We ran revPBE on Hf2CuLiSe5 (Cmcm) and found that its mean electron effective mass is 0.52 m_e.
When a neutral Fe vacancy defect in C16 FeZr2 (periodic cell with 24 atoms) is calculated with r2SCAN+SOC, the density of states within about 0.4 eV of the Fermi level is 1.031 states/eV per atom.
When a (001) slab of monoclinic WZnO4 (7.4 Å slab) is calculated with PET-MAD-S 1.6 (machine-learned potential), the surface energy is 1.19 J/m2.
When InAl3B2P2As4 (C2) is calculated with PBE+D3(BJ) (remark: doubtful: it includes the strain energy of another functional's geometry), the energy of mixing from In2BPAs2 and Al2BPAs2 in the I-4m2 structure is 3.948 meV/atom.
When Pb2SSe (Pmn2_1) is calculated with PET-OMAD-S (machine-learned potential) (remark: doubtful; without LO-TO splitting), the highest zone-center phonon frequency is 176 cm-1.
We ran DFT (PBEsol) on O substituting for N (next to 4 Ta and 2 W) in Ta3VW2N6 (Pmm2) (8.33% O) and found that its density of states within about 0.4 eV of the Fermi level is 0.399 states/eV per atom.
We ran Stillinger-Weber (force field) on ZnHgS2 (P3m1) and found that its lowest optical phonon at the zone centre (negative if imaginary) is 74.45 cm⁻¹.
We ran DFT (LDA) on a (111) slab of Sn3Y (Pm-3m) (13.3 Å slab) (remark: doubtful) and found that its density of states within about 0.2 eV of the Fermi level is 0.489 states/eV per atom.
We ran r2SCAN+D3(BJ) on a neutral Zn-on-Cu antisite (site 3 of 3) in CuZnO2 (P3m1) (48-atom cell) and found that its density of states within about 0.4 eV of the Fermi level is 0.653 states/eV per atom.
When a thin film exposing the (111) face of PdNi3 (t ≈ 8 Å, outermost Ni atoms replaced with Au) is calculated with DFT (PBE), the mean distance to the nearest neighbour is 2.518 Å, the height between the outermost atoms is 7.667 Å and the distance from a replaced site to the nearest atom of the rest of the film is 2.716 Å.
When a neutral Mo vacancy defect (site 1 of 2) in VMo2WS8 (Cm) (supercell size: 24 atoms, reference: pure elements) is calculated with PBE+D3(BJ), the formation energy is 5.73 eV.
We ran DFT (PBE) on the (100) surface of Co3Ag (Pmmn) (8.2 Å film) and found that its work function is 4.83 eV.
When a (11-20) slab of AlGaNP (P3m1) (5.2 Å slab) is calculated with HSEsol, the electron affinity is 3.86 eV.
We ran PBE+D3 on an atomically thin sheet of Bi3SbS3Te3 (Pm) (2-layer) (remark: doubtful) and found that its ionization energy is 5.42 eV.
When a (110) slab of periclase (MgO) (13.4 Å slab) is calculated with PBE0@PBE, the electron affinity is 1.92 eV. In the lab, MgO (Fm-3m) shows an electron affinity of 1 eV.
We ran DFT (r2SCAN) on a (010) slab of NbTa2CN2 (Amm2) (13.7 Å slab) and found that its mean distance to the nearest neighbour is 2.064 Å, its distance between the film's outermost nuclei is 12.87 Å and its shortest distance between two atoms is 1.962 Å.
We ran DFT (PBE) on a (11-20) slab of ZrSiC2 (P6_3mc) (8.2 Å slab) and found that its electron affinity is 2.72 eV.
We ran SevenNet-l3i5 (machine-learned potential) on an atomically thin sheet of LiPO2H2 (C2/m) (1-layer) (remark: doubtful: it includes the strain energy of another functional's geometry) and found that its formation energy is -1.37 eV/atom.
When an atomically thin sheet of Mo2S3Se (P2_1/m) (2-layer) is calculated with HSE06@PBE, the theoretical smallest direct gap is 2.069 eV.
We ran DFT (r2SCAN) on Mg4AsCl5 (P-62m) and found that its bulk modulus is 37 GPa.
We ran DFT (PBEsol) on a (010) slab of CuAuSb (Pmm2) (14.7 Å slab) and found that its density of states within about 0.2 eV of the Fermi level is 0.339 states/eV per atom.
We ran DFT (PBEsol) on Al4N3P (P3m1) and found that its density of states within about 0.4 eV of the Fermi level is 0.077 states/eV per atom.
We ran DFT (r2SCAN) on a neutral Fe vacancy in half-Heusler TaFeSb (F-43m) (24-atom cell, from the pure elements) and found that its formation energy is 3.02 eV.
We ran DFT (PBE) on AlCu (P4/mmm) and found that its lattice constant a is 2.825 Å and its lattice constant c is 3.392 Å.